r²SCAN run on Sr2Mg6In3 (space group P-62m) finished: Vzz(Sr) = -0.43 ×10²¹ V/m², Sr quadrupolar asymmetry parameter ηQ = 0.00, magnitude of CQ(Sr) = 3.15 MHz, highest Sr NQR frequency = 0.525 MHz, Vzz(In) = 4.40 ×10²¹ V/m², In quadrupolar asymmetry parameter ηQ = 0.62
r2SCAN+U+rVV10 run on CsTl2MnBr5 (space group I4/mcm) finished: heat of formation = -1.31 eV/atom
r²SCAN run on Sr2AuIn6 (space group P-3m1) finished: Sr-4d N(EF) per eV per Sr atom = 0.48, Au-5d N(EF) per eV per Au atom = 0.13, In-5s N(EF) per eV per In atom = 0.087, In-5p N(EF) per eV per In atom = 0.38
HSE06 run on C5H3NI2 (space group Fmm2) finished: calculated bandgap = 3.87 eV
r2SCAN+rVV10 run on Y2InP (space group R-3m) finished: Vzz(Y) = 1.02 ×10²¹ V/m², Y quadrupolar asymmetry parameter ηQ = 0.00, Vzz(In) = -27.3 ×10²¹ V/m², In quadrupolar asymmetry parameter ηQ = 0.00, magnitude of CQ(In) = 510 MHz, highest In NQR frequency = 84.9 MHz
r²SCAN run on ScPd5Zn2 (space group I4/mmm) finished: unscreened free-electron (Drude) plasma energy = 3.79 eV, lowest principal unscreened plasma frequency = 3.50 eV, fraction of incident sunlight absorbed by an opaque specimen = 42 %, daylight transmittance of a 10 nm film = 19 %, width of the photon-energy range with hyperbolic dispersion = 0.00 eV, mean ε2 over 800–2500 nm (interband only, no Drude term) = 37
r2SCAN+rVV10 shifted to the HSE06 gap run on K2Na2US4 (space group C2/m) finished: refractive index n at 25° from [100] (λ = 589 nm) = 1.88, refractive index n at 20° from [010] (λ = 589 nm) = 1.99, n(589 nm) at 64° from c = 2.00
r²SCAN run on TiNiP2 (space group P4/nmm) finished: Drude plasma frequency = 3.24 eV, vF,rms = 4.62 ×10⁵ m/s, ρ0λ product = 22.9 ×10⁻¹⁶ Ω m², minimum plasma frequency = 2.18 eV, largest intraband plasma frequency = 3.65 eV, resistivity–mean free path product along the best axis = 18.6 ×10⁻¹⁶ Ω m²
r2SCAN+rVV10 run on In2HfF6 (space group C2/m) finished: electron effective mass in a direction tilted 9 degrees from the a axis = 0.90 m_e, electron mass 9° off the ab-plane normal = 1.5 m_e, electron effective mass along the b axis = 4.8 m_e
r²SCAN run on HgZn3(CO3)4 (space group R32) finished: electron effective mass mn* (density of states) = 0.82 m_e, effective DOS Nc (T = 300 K) = 1.9e+19 per cm³, gap to the next-higher conduction band = 2.94 eV, hole effective mass = 5.3 m_e, mdh* = 5.3 m_e, effective valence band density of states (300 K) = 3e+20 per cm³
r²SCAN run on In6ReO12 (space group R-3) finished: shortest Re–O bond length = 1.92 Å, shortest In–O bond length = 2.08 Å
r2SCAN+rVV10 run on NpAsTe (space group P21/m) finished: calculated bandgap = 0.00 eV